formula & space group & functional & result \\
\hline
Ta4ReC4 & I4/m & r2SCAN meta-GGA & density 15.03 g/cm3; decomposition energy (negative if stable) 92 meV per atom; atomisation energy per atom 8.30 eV atom⁻¹; total density of states (TDOS) at E$_{F}$ 0.30 per eV per atom \\
hexagonal CoCu$_{3}$ & P$\bar{6}$m2 & r2SCAN meta-GGA & density 9.14 g/cm3; decomposition energy (negative if stable) 79 meV per atom; atomisation energy per atom 4.02 eV atom⁻¹; total density of states (TDOS) at E$_{F}$ 0.52 per eV per atom \\
Sr2GeAs4 & I-42d & r²SCAN+rVV10 & density 4.78 g/cm3; decomposition energy (negative if stable) 80 meV per atom; atomisation energy per atom 3.64 eV atom⁻¹ \\
BaBi2O4 & C2/m & r²SCAN+rVV10 & density 7.80 g/cm3; decomposition energy (negative if stable) -11 meV per atom; atomisation energy per atom 4.55 eV atom⁻¹ \\